First-principles data

DFT-r2SCAN predicts that Co<sub>5</sub>Ga<sub>3</sub> (space group Cmmm) has a log moment slope with log volume of 0.69 and a hydrostatic bulk modulus of 189 GPa.
r²SCAN+U predicts that KNpSnBr<sub>6</sub> (space group P-31c) has an energy of formation of -1.6 eV per atom.